Simulation summary

BaSi2-type SrGe2, point defect Ca(Sr) (9-fold site), 1 in 8
functional: PET-OMAD-S (machine-learned potential)
substitution energy: 0.11 eV

VTaO4 (space group P21/c), (001) surface, 5.0 Å film
functional: r²SCAN+D3(BJ)
net magnetic moment μ: 0.33 μ_B/atom

MgCo5Ga4(110) surface (space group P4/mmm), 8.1 Å film
functional: r2SCAN meta-GGA
remark: doubtful
near-Fermi-level density of states (DOS, window half-width ≈ 0.2 eV): 0.516 states/eV per atom
spin polarization near EF: -12.09 %
highest spin magnetic moment among all atomic sites: 1.682 μB

Ca2RhGeSn(010) surface (space group C2/m), 6.6 Å film
functional: r2SCAN meta-GGA
calculated band gap: 0.00 eV

ordered Sn0.5Ge0.5Se0.5Te0.5 (space group Cm), point defect Sb(Se), 1 in 9
functional: optPBE-vdW
remark: doubtful: it includes the strain energy of another functional's geometry
substitution energy: 1.11 eV

Ag4Cu, (001) slab, about 9 Å thick ({111} on the underlying cubic axes), with Zn for the outermost Ag
functional: DFT (PBEsol)
remark: doubtful
near-Fermi-level density of states (DOS, window half-width ≈ 0.2 eV): 0.346 states/eV per atom

YRuPbSi (space group P21/m)
functional: DFT (PBEsol)
calculated band gap: 0.00 eV

TaW3Se8 (space group Imm2)
functional: r²SCAN+D3(BJ)
near-Fermi-level density of states (DOS, window half-width ≈ 0.4 eV): 0.267 states/eV per atom